Simulation summary

At the PBEsol ΔSCF on r2SCAN+rVV10 geometries level, a surface Ti atom (bonded to 8 Si, and to Cl of the adsorbate; 0.1 Å above the adsorbate-free surface's top heavy atom) beside intact adsorbed MoO2Cl2 on bare (001) surface of C54-TiSi2 (at a coverage of 0.64/nm²) (remark: its lab check passed, but had no case like this; the thin slab distorts; the surface is metastable, as it has a lower form; partly dissociated, with a bond stretched by over 18%; its calibration, in a metal, may not carry over; at best metastable, as a reacted form is lower) shows a core-level Ti 2p3/2 binding energy (from the Fermi level, calibrated to one measured line) of 454.04 eV.